First-principles data

[DFT-r2SCAN] Al migration along the Σ5 (210)[001] symmetric tilt grain boundary in fcc Rh (remark: this method missed its lab check): energy of the substitutional Al above the most stable state of Al there = 0.00 eV, energy of the pair of substitutional Al and a vacancy on Rh sites above the most stable state of Al there = 1.15 eV, energy of the Al interstitial or interstitialcy above the most stable state of Al there = 0.54 eV